Computed values

DFT-HSE06 predicts that a lutetium atom occupying a hafnium lattice site in o-hafnium dioxide (Pca2₁, orthorhombic) (charge +1, spin 1, about C1 symmetry, nucleus: Lu with 7 O at 2.13 to 2.39 Å, part of the defect, 2.35 Å from the atom with the most spin) (remark: a lower, rearranged state exists; the electron may be partly the host's own) has an atomic spin population (Voronoi partitioning) of 0.005 electrons, a l = 0 projected spin population in the atom's PAW sphere of -0.001 electrons, a p-projected spin magnetization within the atom's PAW sphere of 0.002 electrons, a d-projected spin magnetization within the atom's PAW sphere of -0.001 electrons and a f-orbital spin population in the atom's PAW sphere of 0.006 electrons.
PBEsol on HSE06 geometries predicts that a substitutional gold impurity paired with a substitutional antimony impurity in diamond cubic elemental silicon (Fd3̄m, cubic) (charge +1, spin 1/2, about Cs symmetry, nucleus: Si with 4 Si at 2.34 to 2.36 Å, 3.75 Å from the atom with the most spin) (remark: the ground state is unsure) has an atomic spin population (Voronoi partitioning) of 0.026 electrons.
PBEsol on HSE06 geometries predicts that a substitutional arsenic impurity paired with a monovacancy in diamond-cubic germanium (Fd3̄m, cubic) (at the measured lattice, charge -2, spin 1/2, about Cs symmetry, nucleus: Ge with 3 Ge at 2.48 to 2.53 Å, with the most spin, mean of 2 alike) (remark: probably depends on the cell's size; sensitive to the k-mesh) has an atomic spin population (Voronoi partitioning) of 0.113 electrons.
PBEsol on HSE06 geometries gives an yttrium atom occupying a zirconium lattice site paired with an oxygen monovacancy in hafnium zirconate (HfZrO₄) (Pc, monoclinic) (polar orthorhombic phase, Hf and Zr in alternate (001) planes, charge 0, spin 1/2, on the O site with 1 Hf and 2 Zr at a mean 2.11 Å, about C1 symmetry, nucleus: Hf with 6 O at 2.03 to 2.20 Å, with the most spin) an atomic spin population (Voronoi partitioning) of 0.224 electrons.
r2SCAN on HSE06 geometries predicts that a scandium atom occupying a silicon lattice site paired with fluorine at an interstitial site in 4H-carborundum (4H polytype, charge +1, spin 1/2, on the quasi-cubic site of Si, about Cs symmetry, nucleus: C with 3 Si at 1.82 to 1.85 Å and 1 Sc at 2.06 Å, 3.69 Å from the atom with the most spin, mean of 2 alike) has an atomic spin population (Voronoi partitioning) of 0.035 electrons.
r2SCAN on HSE06 geometries predicts that a cadmium atom occupying a tin lattice site in cassiterite (tin(IV) oxide) (charge 0, spin 1, about D2h symmetry, nucleus: Sn with 6 O at 2.06 to 2.07 Å, 4.21 Å from the atom with the most spin, mean of 8 alike) has an atomic spin population (Voronoi partitioning) of 0.000 electrons.
DD-PBE0 on HSE06 geometries predicts that a gallium atom occupying a zirconium lattice site paired with a niobium atom occupying a zirconium lattice site in m-zirconium oxide (charge -1, spin 1/2, about C1 symmetry, nucleus: Ga with 5 O at 1.93 to 2.09 Å, part of the defect, 3.15 Å from the atom with the most spin) has an atomic spin population (Voronoi partitioning) of 0.006 electrons.
DFT-HSE06 predicts that Si on Al's site next to Zr on Al's site in wurtzite AlN (P63mc) (charge +1, spin 1/2, about C1 symmetry, nucleus: Si with 4 N at 1.73 to 1.79 Å, part of the defect, 3.25 Å from the atom with the most spin) has an atomic spin population (Voronoi partitioning) of 0.013 electrons, a l = 0 projected spin population in the atom's PAW sphere of 0.004 electrons, a p-projected spin magnetization within the atom's PAW sphere of 0.005 electrons and a d-projected spin magnetization within the atom's PAW sphere of 0.002 electrons.
r2SCAN on HSE06 geometries predicts that antisite gallium on the arsenic sublattice paired with a silicon atom occupying an arsenic lattice site in zinc-blende gallium monoarsenide (F4̄3m, cubic) (charge 0, spin 1/2, about C1 symmetry, nucleus: Si with 4 Ga at 2.36 to 2.45 Å, part of the defect, 4.09 Å from the atom with the most spin) (remark: sensitive to the k-mesh) has an atomic spin population (Voronoi partitioning) of 0.008 electrons.
DD-PBE0 on HSE06 geometries gives a calcium atom occupying a gallium lattice site paired with a tin atom occupying a gallium lattice site in wurtzite gallium mononitride (charge +1, spin 1/2, about C1 symmetry, nucleus: Sn with 4 N at 2.00 to 2.05 Å, part of the defect, 4.9 Å from the atom with the most spin) an atomic spin population (Voronoi partitioning) of 0.000 electrons.
DFT-HSE06 gives a silicon atom occupying a gallium lattice site paired with a silicon atom occupying a gallium lattice site in zinc-blende gallium monophosphide (F4̄3m, cubic) (charge +1, spin 1/2, about C2v symmetry, nucleus: Ga with 4 P at 2.34 to 2.37 Å, 3.86 Å from the atom with the most spin, mean of 2 alike) an atomic spin population (Voronoi partitioning) of 0.045 electrons, a l = 0 projected spin population in the atom's PAW sphere of 0.015 electrons, a p-projected spin magnetization within the atom's PAW sphere of 0.018 electrons and a d-projected spin magnetization within the atom's PAW sphere of 0.004 electrons.
r2SCAN on HSE06 geometries gives Ga on C's site in C (Fd-3m) (charge +1, spin 1, about C3v symmetry, nucleus: C with 4 C at 1.52 to 1.55 Å, 2.34 Å from the atom with the most spin, mean of 3 alike) (remark: probably depends on the cell's size) an atomic spin population (Voronoi partitioning) of 0.028 electrons.
r2SCAN on HSE06 geometries predicts that a gallium atom occupying a phosphorus lattice site in zinc-blende indium monophosphide (charge -1, spin 1/2, about C1 symmetry, nucleus: In with 1 Ga at 2.52 Å and 3 P at 2.58 to 2.59 Å, 2.52 Å from the atom with the most spin) has an atomic spin population (Voronoi partitioning) of 0.002 electrons.
DD-PBE0 on HSE06 geometries predicts that potassium at an interstitial site in α-quartz silicon(IV) oxide (charge 0, spin 1/2, about C1 symmetry, nucleus: Si with 4 O at 1.68 to 1.75 Å, with the most spin) (remark: this charge is never the stable one) has an atomic spin population (Voronoi partitioning) of 0.591 electrons.